Computed values

With optB88-vdW, we obtain for SnCdTe₂ (R-3m, No. 166) (remark: doubtful: it includes the strain energy of another functional's geometry) a formation enthalpy of -0.29 eV/atom.

Calculations on PbBi (Fm-3m, No. 225) with DFT (LDA) (remark: doubtful: it includes the strain energy of another functional's geometry) yield a formation enthalpy of 0.08 eV/atom.